First-principles data

crystal & symmetry & theory & ΔE$_{f}$ [eV per atom] \\
\hline
HfZrMoZn intermetallic & P4mm & GGA-PBEsol & -0.19 \\
Pd$_{2}$PtZn$_{2}$O$_{8}$ (palladium platinum zinc oxide) & C2/m & MACE-MPA-0 (machine-learned potential) & -0.85 \\